Formula & Space group & Case & Functional & Result \\
\hline
TiRuSi4 & F222 & - & r2SCAN & volumetric mass density 5.53 g cm⁻³; cohesive energy E$_{c}$ 5.38 eV atom⁻¹; DOS at the Fermi level 0.029 per eV per atom \\
BeSiP2 & Pca21 & (110) surface & r2SCAN & surface formation energy 1.13 J/m² \\
AgGaSnSiP$_{4}$ (1 0 0) surface & I$\bar{4}$ & - & r2SCAN & surface formation energy 0.79 J/m² \\
CdMn$_{7}$In$_{16}$O$_{32}$ & P$\bar{4}$3m & - & r²SCAN+U & highest magnetic moment on any atom 4.15 μB; net magnetization 0.08 T; min(E$_{non}$-FM) − E$_{FM}$ -9 meV per magnetic atom \\
Zr2TiO6 & P21/c & (100) surface & r2SCAN & surface formation energy 1.27 J/m² \\
Sr$_{2}$LaBiAlO$_{4}$ & P4/nmm & - & PBEsol & volumetric mass density 6.47 g cm⁻³; energy above the lowest-energy combination of other phases 38 meV/atom; DOS at the Fermi level 0.07 per eV per atom \\
NiAs-type MnSe & P63/mmc & (11-24) surface & r2SCAN & ionization energy 5.02 eV \\
MgBeMn$_{2}$Al$_{4}$Mo$_{3}$O$_{16}$ & P3m1 & - & HSE06 & highest magnetic moment on any atom 3.94 μB; min(E$_{non}$-FM) − E$_{FM}$ -3 meV per magnetic atom \\
Tl$_{3}$Cu$_{2}$V$_{2}$O$_{8}$ & P$\bar{1}$ & temperature: 300 & Boltzmann equation in r²SCAN+U & average phonon linewidth-to-frequency ratio at room temperature from the Boltzmann transport equation with r2SCAN+U 18.9 % \\
BaAu2O2 & I4/mmm & - & r2SCAN & average O 1s screening shift 1.33 eV \\
Ba$_{3}$LaSb$_{3}$ & R3c & - & Meep, on r²SCAN with the gap of HSE06 & wire-grid polarizer extinction ratio at 365 nm 21.3 dB; wire grid polarizer transmission (365 nm) 68 % \\
In2SbP & I-42d & - & Boltzmann equation in r²SCAN+rVV10 & relative coherence contribution to the lattice thermal conductivity at room temperature (BTE, r2SCAN) 0.90 %; highest-to-lowest directional ratio of lattice thermal conductivity κ$_{l}$ at room temperature obtained by solving the BTE with r2SCAN force constants 1.06; minimum principal component of κ$_{ph}$(300 K) from the BTE at the r²SCAN level 12.81 W/(m K); mean relative spectral width of the phonon modes at room temperature from Boltzmann transport theory at the r²SCAN level 0.71 %; average lattice thermal conductivity at room temperature (r2SCAN+rVV10) 13.32 W/(m K) \\
Hg$_{3}$IrO$_{6}$ (01$\bar{1}$2) surface & R$\bar{3}$ & - & r2SCAN & ionization energy 6.14 eV \\
La$_{6}$Al$_{16}$Sn$_{16}$Sb$_{21}$ & P$\bar{3}$m1 & gap: HSE06, wavelength: 365, period: 100, width: 30, height: 150 & r²SCAN, with independent particles & n (film, λ = 365 nm) 3.90; k$_{film}$(365 nm) 2.35 \\
Cu$_{2}$HfO$_{3}$ & P6$_{3}$/mcm & - & r²SCAN+U & volume per atom 13.3 Å3/atom \\
Hf$_{6}$N$_{5}$ & C2/m & - & r2SCAN & volume per atom 12.6 Å3/atom \\